First-principles data

With LDA, we obtain for orthorhombic SnCl₃Br (Pmn2₁) an electron effective mass of 0.90 m_e. With PBEsol, we obtain for tetragonal BaSr₂AlO₄F (I4/mcm) (-2.4% biaxial (110) strain at constant perpendicular cell length) an electron effective mass of 1.24 m_e.